DFT results

Compound	System	Functional	Remark	BDE(0 K) [eV]
gas-phase dissociation MoO2Cl2(NMe3) → MoOCl2(NMe3) + O	-	ωB97M-V//ωB97X-D3(BJ)	not checked against measurements; a ground state's spin is unsure	5.25
cleavage of the InH(PH3)–H bond in gas-phase InH2(PH3)	-	PBE0-D3(BJ)//ωB97X-D3(BJ)	not checked against measurements	1.56
gas-phase dissociation Si(CH2Ph)(OMe)3 → Si(OMe)3 + CH2Ph	-	ωB97M-V//ωB97X-D3(BJ)	not checked against measurements	3.74
gas-phase dissociation Mo(C4H6)(CO)4 → Mo(CO)4 + 1,3-C4H6	ligand: butadiene	ωB97M-V//ωB97X-D3(BJ)	not checked against measurements	2.13